DFT results

Formula & observed & Theory & Result \\
\hline
rhombohedral perovskite potassium niobate & KNbO3 (Amm2): density 4.59 g/cm³ (298 K) & r²SCAN & volumetric mass density 4.59 g/cm^3; energy relative to competing phases -65 meV/atom; E$_{coh}$ 5.94 eV per atom \\
α-NaFeO2-type SrHfN$_2$(10-14) slab & - & r²SCAN & IP 2.93 eV \\